Task: estimate the transition-state theory on r2SCAN+rVV10 (no better than guessing on published processes) result for the initial uptake of tricarbonyl(trimethylenemethane)ruthenium after the inhibitor pentanenitrile (100 Pa; a full layer wherever it stays) on Ru(0001) (clean) vs. a-SiO2 (4.1 OH nm⁻²) (precursor at 10 Pa) (remark: this method missed its lab check on sticking probabilities; first steps on ideal surfaces, not a film's selectivity; one patch of a glass that a learned potential made; the reference surface relaxed to a lower form; the slab has a lower form; this approach missed its lab check on selectivity; uptake on Ru(0001) is rough).
Answer: decadic logarithm of the uptake rate ratio r(Ru(0001))/r(SiO2) at 150 °C 1.1